Simulation summary

Sb2SSeTe (space group R3m) / MACE-MPA-0+D3(BJ) (machine-learned potential) / volume: 27 Å³ per atom
GeBiSbTe4 (space group R3m), 2D sheet, 1 ML / DFT-r2SCAN (remark: doubtful) / electron affinity: 4.7 eV